Simulation summary

Formula	Case	Functional	Remark	Result
α-cristobalite SiO2(101) with 4.9 single silanols per nm²	reaction O-H* + SnBr4 → O-SnBr3* + HBr (first ligand exchange), 1.63 nm² cell	RPBE//r2SCAN+rVV10	not checked against measurements	adsorption energy before reaction (negative if bound) 0.32 eV; reaction energy (from the separated reactants to the separated products) 0.89 eV; reaction energy (from the separated reactants to the separated products, at the best site found) 0.91 eV; reaction energy (from the separated reactants to the adsorbed products, before desorption) 0.85 eV; desorption energy of the gaseous product 0.03 eV
Ge(110) surface with H termination	reaction CH3(g) + H* → CH4(g) (abstraction by a radical) at a surface Ge atom, 1.36 nm² supercell	r2SCAN+rVV10	not checked against measurements	adsorption energy before reaction (negative if bound) -0.10 eV; reaction energy (from the separated reactants to the separated products) -1.51 eV; reaction energy (from the separated reactants to the adsorbed products, before desorption) -1.59 eV; desorption energy of the gaseous product 0.08 eV
(2×1)-reconstructed Si(100) carrying one Cl on every dimer atom	etch step Cl(g) → Cl (on its neighbour Si), with none of the surface's bonds parted (the first reaction of Cl• near the Si-Si back bond of (*Si)2(*SiCl)SiCl; doped with As; As in place of a subsurface Si, two bonds from the site), 1.18 nm² supercell	rev-vdW-DF2//r2SCAN+rVV10	not checked against measurements; without the halogen atom's spin-orbit coupling	adsorption energy before reaction (negative if bound) -0.92 eV
clean InSb (110)	reaction H2O(g) → OH* + H* (dissociative adsorption; OH goes to the In atom and H to the Sb atom) at two bonded surface atoms (bare In and bare Sb), 1.80 nm² supercell	rev-vdW-DF2//r2SCAN+rVV10	not checked against measurements	adsorption energy before reaction (negative if bound) -0.62 eV; reaction energy (from the separated reactants to the product) 0.44 eV
hydroxylated alpha-Al2O3 (0001) surface with 15.3 bridging OH groups per square nanometre	reaction Co(CO)3(NO) → Co(CO)2(NO)* + CO (neutral ligand's displacement), 1.37 nm² supercell	RPBE//r2SCAN+rVV10	not checked against measurements	adsorption energy before reaction (negative if bound) 0.34 eV; reaction energy (from the separated reactants to the separated products) 1.24 eV; reaction energy (from the separated reactants to the separated products, at the best site found) 1.24 eV; reaction energy (from the separated reactants to the adsorbed products, before desorption) 1.32 eV; desorption energy of the gaseous product -0.08 eV
amorphous Si3N4 surface with 4.3 F/nm² and 4.3 NH/nm²	etch step (*N)2(*NH)SiF + COF2(g) → (*N)2SiF2 + *NH(COF) (COF2 breaking the Si-N back bond (to *NH)), site: Si, initial bonds: F 1.59 Å, N 1.69 Å, N 1.80 Å, N 1.84 Å, bond broken: 1.69 Å, cell area: 1.16 nm²	rev-vdW-DF2//r2SCAN+rVV10	not checked against measurements; one patch of a glass that a learned potential made; one site of one small amorphous model; the surface is metastable, as it has a lower form	adsorption energy before reaction (negative if bound) -0.35 eV
H/InN(0001), with the reaction site excluded from the H coverage	reaction NH3(g) + Cl* → NH2* + HCl(g) (exchange with a surface group; the molecule's H atom bonds to the surface group's Cl atom, and the rest of the molecule stays on the surface) at a surface In atom, θ(H) = 3/4, H adsorbed on a neighbouring In atom, in-plane cell area 1.30 nm²	r2SCAN+rVV10	not checked against measurements	adsorption energy before reaction (negative if bound) -1.82 eV; reaction energy (from the separated reactants to the separated products) 0.76 eV
AlN(10-10), with one NH2 on each top Al and one H on each top N	reaction N-AlMeCl* + NH2 → N-AlCl(NH2)* + Me (ligand's substitution by a radical; following N-H* + AlMe2Cl → N-AlMeCl* + CH4; the grafted Al is bonded to one N and one NH2 of the surface), 0.93 nm² cell	rev-vdW-DF2//r2SCAN+rVV10	not checked against measurements; no other adsorption site was searched	adsorption energy before reaction (negative if bound) -0.21 eV
hydroxylated m-HfO2(-111) (2.3 terminal OH nm⁻², 2.3 bridging OH nm⁻²)	reaction O-H* + ZrCp(NMe2)3 → O-Zr(C5H5)(NMe2)2* + HNMe2 (first ligand exchange), 1.31 nm² supercell	HSE06-D3(BJ)//r2SCAN+rVV10	not checked against measurements	adsorption energy before reaction (negative if bound) -1.62 eV; reaction energy (from the separated reactants to the separated products) -1.15 eV; reaction energy (from the separated reactants to the separated products, at the best site found) -3.43 eV; reaction energy (from the separated reactants to the adsorbed products, before desorption) -1.95 eV; desorption energy of the gaseous product 0.80 eV
adsorbate-free β-Ga2O3(010)	ligand transfer O* + Hacnac → O-H* + acnac* (acnac = 4-iminopent-2-en-2-olate), which hands acnac to a top Ga atom (originally bonded to 3 O), 1.37 nm² supercell	rev-vdW-DF2//r2SCAN+rVV10	not checked against measurements; the surface is metastable, as it has a lower form	adsorption energy before reaction (negative if bound) -2.20 eV; reaction energy (from the separated reactants to the product) -2.57 eV; reaction energy (from the separated reactants to the product, in the surface's lowest form found) -3.43 eV
Si0.5Ge0.5(100)-(2×1), with one H on each dimer atom	etch step (*Ge)(*Si)(*SiH)GeH + H2O(g) → (*Ge)(*SiH)GeH(OH) + *SiH (H2O breaking the Ge-Si back bond), at the Ge that starts bonded to H at 1.54, Si at 2.40, Si at 2.46 and Ge at 2.44 Å, whose 2.40 Å bond breaks, 1.22 nm² cell	RPBE//r2SCAN+rVV10	not checked against measurements; one random arrangement of the alloy	adsorption energy before reaction (negative if bound) 0.12 eV; reaction energy (from the separated reactants to the product) 0.95 eV